First-principles data

Crystal; Space group; Case; Functional; Result
Mg₂ZnN₂; I4/mmm, tetragonal; -; PET-OMat-S (machine-learned potential); formation energy -0.52 eV per atom
Al5PBi2Sb2; R3m; +0.8% biaxial strain in the (0001) plane; r²SCAN; strain component in the direction normal to (0001) -0.392 %